[r2SCAN meta-GGA] Cs4PbO4 (space group Cmcm, orthorhombic): formation energy = -1.3 eV per atom